Cr5Ge3(110) slab in I4/mcm, terminated by a half-occupied layer of Ge, with Cr2Ge beneath by DFT (r2SCAN) => isotropic part of the surface stress tensor (positive for tension) 2.0 N/m
marcasite-type CoAs2(010) slab, As-terminated, with Co beneath by DFT (r2SCAN) => isotropic part of the surface stress tensor (positive for tension) 0.7 N/m